Simulation summary

At the r2SCAN level, a neutral Cl vacancy (V$_{Cl}$) in tetragonal CsRbFCl [P4mm] (32 atoms per supercell) shows a total spin magnetic moment of the cell of 1 μ_B and a largest atomic spin magnetic moment of 0.016 μ_B.

According to r2SCAN+D3(BJ), a neutral S-on-Mo antisite defect (S$_{Mo}$) (next to 6 Se) in hexagonal MoSSe [P$\bar{6}$m2] (24 atoms per supercell) (remark: doubtful: the moment doesn't fit the electron count, so bands are partly filled on this k-mesh) has a total spin magnetic moment of the cell of 0.625 μ_B and a largest atomic spin magnetic moment of 0.272 μ_B.

According to PBEsol, Pb substituting for In (Pb$_{In}$) in hexagonal indium gallium aluminum oxide In$_{2}$GaAlO$_{6}$ [P$\bar{6}$m2] (substituted fraction x = 1/6) (remark: doubtful: the moment doesn't fit the electron count, so bands are partly filled on this k-mesh) has a total spin magnetic moment of the cell of 0.681 μ_B and a largest atomic spin magnetic moment of 0.179 μ_B.

At the r2SCAN+D3(BJ)-ATM level, C substituting for N (C$_{N}$) (site 4 of 4) in monoclinic Hf$_{3}$Zr$_{3}$N$_{4}$O$_{6}$ [Cm] (substituted fraction x = 1/8) shows a total spin magnetic moment of the cell of 1 μ_B and a largest atomic spin magnetic moment of 0.436 μ_B.

At the PBE level, a neutral Si vacancy (V$_{Si}$) (site 4 of 4) in trigonal SnSi$_{4}$C$_{5}$ [P3m1] (30 atoms per supercell) (remark: doubtful: the moment doesn't fit the electron count, so bands are partly filled on this k-mesh) shows a total spin magnetic moment of the cell of 2.209 μ_B and a largest atomic spin magnetic moment of 0.258 μ_B.

According to PBE, Al substituting for Si (Al$_{Si}$) in rhombohedral ZnCdGeSiO$_{6}$ [R3] (substituted fraction x = 1/4) has a total spin magnetic moment of the cell of 0.999 μ_B and a largest atomic spin magnetic moment of 0.074 μ_B.

At the optB88-vdW level, a neutral Ge vacancy (site 5 of 9) in Ge9Si [Cm] (30-atom cell) (remark: doubtful) shows a total spin magnetic moment of the cell of 0.219 μ_B and a largest atomic spin magnetic moment of 0.024 μ_B.

According to LDA, P substituting for O (P$_{O}$) in rhombohedral SrHfCO [R3m] (substituted fraction x = 1/7) (remark: doubtful) has a total spin magnetic moment of the cell of 0.352 μ_B and a largest atomic spin magnetic moment of 0.032 μ_B.

At the HSE06 level, C substituting for N (site 4 of 6) in Al3B5N8 [Cm] (1 in 16) (remark: doubtful) shows a total spin magnetic moment of the cell of 0.000 μ_B and a largest atomic spin magnetic moment of 0.000 μ_B.

According to vdW-DF-cx, Sn substituting for Bi (Sn$_{Bi}$) (site 3 of 5) in trigonal Bi$_{5}$SbSe$_{6}$ [P3m1] (substituted fraction x = 1/15) (remark: doubtful) has a total spin magnetic moment of the cell of 0.071 μ_B and a largest atomic spin magnetic moment of 0.008 μ_B.

At the PBEsol level, Mg substituting for Ga (Mg$_{Ga}$) (next to 1 As and 3 Sb) in trigonal Ga$_{2}$AlAs$_{2}$Sb [P3m1] (substituted fraction x = 1/8) (remark: doubtful) shows a total spin magnetic moment of the cell of 0.115 μ_B and a largest atomic spin magnetic moment of 0.031 μ_B.

At the AM05 level, Ag substituting for Mg (Ag$_{Mg}$) in orthorhombic magnesium zinc oxide MgZnO$_{2}$ [Pmc2$_{1}$] (substituted fraction x = 1/8) shows a total spin magnetic moment of the cell of 0.999 μ_B and a largest atomic spin magnetic moment of 0.306 μ_B.